compound & symmetry & case & functional & result \\
\hline
YTeCl & - & freestanding sheet & HSE06 & calculated energy gap 2.7 eV \\
ordered CoGe1.5Si0.5 & Aem2 & - & PET-OMat-S (machine-learned potential) & formation energy -0.2 eV atom⁻¹ \\